A neutral oxygen interstitial in Hf6CN5 (No. 10) (24-atom cell, from the pure elements) was studied in PBEsol, where its formation energy equals 0.15 eV.

A neutral gold-site vacancy (14-fold site) in CaAu6Ge2 (No. 123) (36-atom cell, from the pure elements) was studied in SevenNet-l3i5 (machine-learned potential), where its formation energy equals 0.40 eV.